Calculated properties

Q: What does PET-OMat-S (machine-learned potential) give for Au8CuAgIn2 (Pmma) ((2,2) superlattice)?
A: The enthalpy of formation is -0.08 eV/atom.

Q: What does r2SCAN give for Co6NiPt (P4/mmm) ((1,1) superlattice)?
A: The enthalpy of formation is -0.01 eV/atom.

Q: What does PBEsol give for ZrNbC (P3m1) ((3,3) superlattice)?
A: The enthalpy of formation is -0.56 eV/atom.

Q: What does LAK give for Cr2CN (P-6m2) ((1,1) superlattice) (remark: doubtful: it includes the strain energy of another functional's geometry)?
A: The enthalpy of formation is 0.04 eV/atom.

Q: What does HSE06 give for B2 PtAl (Pm-3m)?
A: The enthalpy of formation is -1.10 eV/atom.
Experiment gives PtAl (P213) a formation enthalpy of -47.95 kcal/mol, or -1.04 eV/atom (298 K).

Task: estimate the MACE-MPA-0 (machine-learned potential) result for BaSrCuO3 (Pmmn) ((2,2) superlattice).
Answer: enthalpy of formation -2.14 eV/atom

Q: What does PBEsol give for TaNbB3 (C2/m) ((2,2) superlattice)?
A: The enthalpy of formation is -0.82 eV/atom.

Task: estimate the PBEsol result for PdAg2Se (Cmcm).
Answer: enthalpy of formation -0.11 eV/atom